Q: What does PBE0 give for SrLa2Sc2O7 [I4/mmm]?
A: The calculated min. direct gap is 5.84 eV, the mass density is 5.55 g/cc and the energy above the convex hull of competing phases is 44 meV per atom.